SrCa2F6 (I4/mmm) / r²SCAN+D3(BJ) / E_form -4.27 eV atom⁻¹
BaMnO3 (P6_3cm), -0.5% uniaxial strain along [0001] / DFT (PBEsol) (remark: doubtful: the gap is so narrow that the bands may be crossed or inverted) / calculated electronic band gap 0.05 eV
ordered MnSe0.5Te0.5 (Cm), -1% biaxial strain in the (010) plane / PET-OMat-S (machine-learned potential) (remark: doubtful) / E_strained − E_unstrained 0.864 meV/atom / direction-averaged in-plane stress σ_ip (positive for tension) -0.504 GPa
Li2PdAl (F-43m), on the lattice of Li2AgAl / DFT (r2SCAN) (remark: without LO-TO splitting) / ω_max(Γ) 384 cm⁻¹
TiSO5 (Pnma), +2% uniaxial strain along [010] / BLYP / calculated minimum direct band gap 2.202 eV
ZrGe2N4 (R3m), +3% uniaxial strain along [0001] / hybrid DFT (HSE06) / calculated electronic band gap 1.83 eV
YMnC (P4/nmm) / PET-OMat-S (machine-learned potential) / Voigt–Reuss–Hill shear modulus 54.48 GPa / isotropic Young's modulus in the Voigt–Reuss–Hill (VRH) scheme 138.8 GPa / C11 227.3 GPa / C12 103.6 GPa / C13 51.65 GPa / C33 121.7 GPa
ordered CoSi0.25Ge0.75 (R3), +1% biaxial strain in the (0001) plane / DFT (PBEsol) / mean atomic volume 11.7 Å^3/atom
ScBi2AlO6 (R3) / DFT (PBE) / m_h* (harmonic average over directions) 2.739 m_e
GaAl2BAs4 (Pmm2) / DFT (LDA) / mean atomic volume 19.9 Å^3/atom
ZnGeSi2P4 (I-4) / DFT (PBE) / E_form -0.10 eV atom⁻¹
MgSnO2 (P4mm) / PBE+D3(BJ)+U / calculated minimum direct band gap 1.911 eV
TiAgAl2 (P3m1), on the lattice of TiNiAl2 / DFT (PBE) / near-Fermi-level density of states (DOS, window half-width ≈ 0.2 eV) 0.867 states/eV per atom / direction-averaged Drude plasma frequency 3.817 eV / Drude plasma frequency for light polarized in the basal plane 3.821 eV / bulk resistivity × MFP, directional mean 10.81 10⁻¹⁶ Ω m² / basal-plane ρλ 10.31 10⁻¹⁶ Ω m² / (ρλ)_c 11.96 10⁻¹⁶ Ω m²
Mn3Pd2Ni2 (R3m) / MACE-MPA-0 (machine-learned potential) (remark: not the ground state; without LO-TO splitting) / ω_max(Γ) 247 cm⁻¹
SrAl2HfO6 (R32) / DFT (PBEsol) / E_form -3.11 eV atom⁻¹
CdSn2O3 (C2/m), +1.2% uniaxial strain along [010] / DFT (r2SCAN) / longest Sn–neighbour distance in the first coordination sphere 2.224 Å / mean lateral strain ε_lat -0.276 %